[r²SCAN] Cu6Zn6Al intermetallic (space group I4/mmm), (112) face: surface energy = 1.4 J/m^2
[r²SCAN] ScZrTc4 intermetallic (space group P63mc), (10-11) face: surface energy = 2.6 J/m^2
[PBEsol] molybdenum technetium germanide Mo2TcGe (space group P42/mmc), (211) face: surface energy = 2.4 J/m^2
[r2SCAN+rVV10] BiSbTe3(40-1) slab (space group C2/m): surface energy = 0.3 J/m^2
[r²SCAN] zinc beryllium telluride Zn2BeTe3 (space group Cc), (33-1) face: surface energy = 0.3 J/m^2
[r2SCAN+rVV10] HgCd2Te2Se(110) slab (space group Cmc21): surface energy = 0.3 J/m^2
[r²SCAN] beryllium niobium oxide BeNb2O4 (space group P63/mmc), (10-10) face: surface energy = 1.6 J/m^2
[r2SCAN+rVV10] copper beryllium tin telluride Cu2BeSnTe4 (space group I-4), (121) face (remark: may be polar): surface energy = 0.6 J/m^2